Simulation summary

Task: estimate the DFT-PBEsol result for the point defect V$_{Si}^{0}$ (next to 1 Mo, 5 Si and 4 W) in W$_{3}$MoGe$_{2}$Si$_{6}$ (space group Pm) (relative to the pure elements, supercell of 24 atoms).
Answer: defect formation enthalpy ΔH$_{f}$ 3.0 eV

Task: estimate the PBEsol+D3(BJ) result for the point defect V$_{Al}^{0}$ (site 3 of 5) in Ga$_{3}$Al$_{5}$PAs$_{7}$ (space group Pm) (relative to the pure elements, supercell of 32 atoms) (remark: doubtful: it includes the strain energy of another functional's geometry).
Answer: defect formation enthalpy ΔH$_{f}$ 4.1 eV

Task: estimate the DFT-PBEsol result for the point defect V$_{Al}^{0}$ in CrAlF$_{6}$ (space group R$\bar{3}$) (relative to the pure elements, supercell of 32 atoms).
Answer: defect formation enthalpy ΔH$_{f}$ 10.1 eV

Q: What does r2SCAN+rVV10 give for the point defect Te$_{S}^{0}$ (site 2 of 4) in Cd$_{3}$Zn$_{3}$S$_{4}$Te$_{2}$ (space group P3m1) (relative to the pure elements, supercell of 36 atoms)?
A: The defect formation enthalpy ΔH$_{f}$ is 1.1 eV.

Task: estimate the DFT-PBEsol result for a neutral V vacancy (next to 2 Pd and 12 V) in V7Pd (space group I4/mmm) (32-atom cell, V-rich).
Answer: defect formation enthalpy ΔH$_{f}$ 2.9 eV

Q: What does DFT-HSE06 give for the point defect V$_{F}^{0}$ in Ca$_{5}$NbN$_{4}$F$_{2}$ (space group Amm2) (relative to the pure elements, supercell of 36 atoms) (remark: doubtful: it includes the strain energy of another functional's geometry)?
A: The defect formation enthalpy ΔH$_{f}$ is 5.0 eV.

Q: What does DFT-r2SCAN give for the point defect V$_{Ti}^{0}$ (site 1 of 2) in Ti$_{3}$Ir (space group Immm) (36-atom simulation cell, Ti-rich chemical potentials)?
A: The defect formation enthalpy ΔH$_{f}$ is 3.5 eV.

Q: What does r2SCAN+SOC give for a neutral Mg vacancy in MgNbPd6 (space group P4/mmm) (32-atom cell, from the pure elements) (remark: doubtful: it includes the strain energy of another functional's geometry)?
A: The defect formation enthalpy ΔH$_{f}$ is 3.3 eV.

Q: What does r2SCAN+rVV10 give for the point defect V$_{Te}^{0}$ (site 2 of 3) in W$_{2}$Mo$_{2}$S$_{5}$Te$_{3}$ (space group P3m1) (relative to the pure elements, supercell of 48 atoms)?
A: The defect formation enthalpy ΔH$_{f}$ is 1.9 eV.

Q: What does MACE-MPA-0 (machine-learned potential) give for the point defect V$_{Y}^{0}$ (next to 2 Al and 2 Se) in Y$_{4}$AlSe$_{2}$ (space group P2$_{1}$/m) (relative to the pure elements, supercell of 28 atoms)?
A: The defect formation enthalpy ΔH$_{f}$ is 2.2 eV.

Task: estimate the MACE-MPA-0 (machine-learned potential) result for the point defect La$_{Na}^{0}$ (site 2 of 2) in KNa$_{2}$LaCl$_{6}$ (space group R3) (relative to the pure elements, supercell of 30 atoms).
Answer: defect formation enthalpy ΔH$_{f}$ 0.8 eV

Q: What does GAM give for the point defect Pd$_{Sb}^{0}$ (9-fold site) in SrPd$_{6}$Sb$_{4}$ (space group P$\bar{6}$m2) (relative to the pure elements, supercell of 33 atoms)?
A: The defect formation enthalpy ΔH$_{f}$ is 1.5 eV.